Sn5Si9 (R3m), -1.2% axial strain in the [11-20] direction
functional: PET-OMAD-S (machine-learned potential)
atomic volume: 25 Å3/atom